Computed values

Compound, Case, Theory, Remark, Result
clean Si(001)-2x1, "reaction GeH3SiH3(g) → GeH3* + SiH3* (dissociative adsorption; the two halves go to opposite ends of two neighbouring dimers) at whichever two nearby dimer atoms give the lowest path (bare Si and bare Si), periodic surface cell, 2.36 nm²", r²SCAN+rVV10, other bonds change too, zero-point correction to the activation barrier (from the adsorbed state) -0.06 eV; zero-point correction to the transition-state energy (relative to the separated reactants) -0.04 eV; zero-point correction to the reaction energy (from the separated reactants to the product) 0.05 eV
H_i point defect near the interface of a-HfO2 on a-InGaZnO4, "d = 1.3 Å from interface 1 into a-HfO2, bonding: 1 O (q = +1), 2 Hf (q = -1)", HSE, one site in one model; one charge is only metastable; includes a wider rearrangement of the stack; its depth differs with its charge; this method missed its lab check, transition level above valence band of amorphous InGaZnO4 (+1/-1) 3.77 eV; transition level below conduction band of amorphous InGaZnO4 (+1/-1) -1.15 eV; transition level above valence band of amorphous HfO2 (+1/-1) 3.47 eV; transition level below conduction band of amorphous HfO2 (+1/-1) 2.08 eV
clean RuAl(110) surface with an adsorbed Ir_3 cluster, "adsorption only, no surface reaction", RPBE, the same calculation in r2SCAN+rVV10 missed its lab check, energy of the heaped or upright form less the flat-lying form 1.26 eV
amorphous In-Ga oxide (In:Ga = 1:5), "In atom (neighbours O at 2.06, 2.11, 2.14, 2.14, 2.41 and 2.52 Å; nearest metal Ga at 2.92 Å; 3.45 Å from the defect) at interstitial H (charge 0; as H on metal; nearest metals Ga at 2.2 Å, Ga at 2.9 Å, In at 3.1 Å, Ga at 3.3 Å and Ga at 3.3 Å)", LAK on r²SCAN geometries, a learned potential made the glass; the structure isn't a minimum in HSE06; this form is never the stable one in HSE06, net s spin on the atom (in its PAW sphere) -0.001 electrons; net p spin on the atom (in its PAW sphere) -0.001 electrons; net d spin on the atom (in its PAW sphere) 0.000 electrons